{"compound": "2H-AlN", "system": "defect pair of an O atom occupying a N lattice site and an O atom occupying a N lattice site, charge +1, spin 1/2, about Cs symmetry, nucleus: N with 4 Al at 1.88 to 1.89 Å, 1.88 Å from the atom with the most spin", "method": "r2SCAN on HSE06 geometries", "remark": "this charge is never the stable one; in a test radical the isotropic part was over 25% off the all-electron value", "isotropic part of the nitrogen-14 hyperfine tensor [MHz]": 28.5, "¹⁴N dipolar HFCC A_dip (A∥ = A_iso + 2A_dip) [MHz]": 1.95}
{"compound": "hexagonal BN", "system": "defect pair of a vacancy on the B sublattice and an O atom occupying a N lattice site, at the measured lattice, charge 0, spin 1, about C2v symmetry, nucleus: N with 3 B at 1.44 to 1.45 Å, 2.37 Å from the atom with the most spin, mean of 2 alike", "method": "r2SCAN on HSE06 geometries", "remark": "in a test radical the isotropic part was over 25% off the all-electron value", "isotropic part of the nitrogen-14 hyperfine tensor [MHz]": 7.45, "¹⁴N dipolar HFCC A_dip (A∥ = A_iso + 2A_dip) [MHz]": 1.54}
{"compound": "wurtzite GaN", "space_group": "P63mc", "system": "B on Ga's site next to Sc on Ga's site, charge +1, spin 1/2, about Cs symmetry, nucleus: N with 4 Ga at 1.93 to 1.96 Å, 2.98 Å from the atom with the most spin, mean of 2 alike", "method": "DFT-HSE06", "isotropic part of the nitrogen-14 hyperfine tensor [MHz]": 3.94, "¹⁴N dipolar HFCC A_dip (A∥ = A_iso + 2A_dip) [MHz]": 2.61, "¹⁴N nuclear quadrupole coupling constant [MHz]": 0.16, "electric field gradient asymmetry parameter": 0.55, "site spin magnetisation (Voronoi-cell integration) [electrons]": 0.045, "s-orbital spin population in the atom's PAW sphere [electrons]": 0.002}